{"formula": "Ba2TaN3", "sg": "C2/c", "case": "(001) surface, 6.6 Å film", "xc": "rev-vdW-DF2", "remark": "doubtful: it includes the strain energy of another functional's geometry", "specific surface energy [J/m²]": 0.87}
{"formula": "La₂Ir₃CoSi₄", "sg": "P4̄m2", "case": "Ba dopant on a La site (Ba_La), substituted fraction x = 1/6", "xc": "DFT (r2SCAN)", "substitution energy [eV]": 1.84}
{"formula": "Mn₂Rh₃Sb", "sg": "P3̄m1", "case": "Fe dopant on a Mn site (Fe_Mn), substituted fraction x = 1/12", "xc": "DFT-PBEsol", "substitution energy [eV]": 0.64}
{"formula": "HfAgCuIn (110) surface", "sg": "F4̄3m", "case": "13.8 Å thick film", "xc": "hybrid DFT (HSE06)", "calculated E_gap [eV]": 0.00}
{"formula": "scheelite-type RbO₄I (001) surface", "case": "6.5 Å thick film", "xc": "hybrid DFT (HSE06)", "E_vac − E_VBM [eV]": 8.93}
{"formula": "CuPdBiSe3", "sg": "P212121", "case": "(010) surface, 7.9 Å film", "xc": "HSE12", "calculated E_gap [eV]": 1.16}
{"formula": "RuFeIrSi (110) surface", "sg": "F4̄3m", "case": "8.3 Å thick film", "xc": "DFT (r2SCAN)", "nearest-neighbor distance averaged over all atoms [angstrom]": 2.495, "extent of the slab's atomic coordinates along the surface normal [angstrom]": 6.540, "smallest interatomic separation [angstrom]": 2.433}
{"formula": "RhCo₃Ni₂Al₆", "sg": "Fmmm", "case": "Ag dopant on a Ni site (Ag_Ni), substituted fraction x = 1/4", "xc": "DFT (LDA)", "D(E) averaged from about 0.4 eV below to about 0.4 eV above E_F [states/eV per atom]": 0.590, "total magnetization of the cell [Bohr magnetons]": 0.037, "maximum atom-resolved spin moment [Bohr magnetons]": 0.011}
{"formula": "ZnVF₅", "sg": "C2/c", "case": "neutral vacant F site (Va_F) (site 2 of 3), 28 atoms per supercell", "xc": "hybrid DFT (HSE06)", "remark": "doubtful", "calculated max. energy gap near E_F [eV]": 2.127}
{"formula": "Rh₅Ni", "sg": "P4/mmm", "xc": "hybrid DFT (HSE06)", "calculated E_gap [eV]": 0.00}
{"formula": "Mg6Ga2N", "sg": "Fm-3m", "case": "(111) surface, 5.0 Å film", "xc": "rev-vdW-DF2", "remark": "doubtful", "D(E) averaged from about 0.2 eV below to about 0.2 eV above E_F [states/eV per atom]": 0.429}
{"formula": "MgSe", "sg": "P42/mnm", "case": "P substituting for Se, 1 in 16", "xc": "hybrid DFT (HSE06)", "calculated max. energy gap near E_F [eV]": 1.782, "calculated occupied-unoccupied gap [eV]": 1.531, "total magnetization of the cell [Bohr magnetons]": 1, "maximum atom-resolved spin moment [Bohr magnetons]": 0.493, "expt.": "undoped MgSe (zinc blende, F-43m): band gap = 4.05 eV (300 K)"}
{"formula": "Ag₃BiSe₄", "sg": "C2/m", "case": "S dopant on a Se site (S_Se) (next to 4 Ag and 2 Bi), substituted fraction x = 1/16", "xc": "mBEEF", "D(E) averaged from about 0.4 eV below to about 0.4 eV above E_F [states/eV per atom]": 0.386}
{"formula": "KNa₂Sb", "case": "(110)-oriented film, around 8 angstroms thick, outermost sodium swapped out for indium", "xc": "DFT (r2SCAN)", "vacuum work function [eV]": 2.63}
{"formula": "Cr2GaC MAX phase", "sg": "P63/mmc", "case": "Zr substituting for Ga, 1 in 8", "xc": "WC", "D(E) averaged from about 0.4 eV below to about 0.4 eV above E_F [states/eV per atom]": 0.835}
{"formula": "CoPt₂Ni₃ (112̄0) surface", "sg": "P3m1", "case": "7.9 Å thick film", "xc": "EAM (force field)", "specific surface energy [J/m²]": 2.40}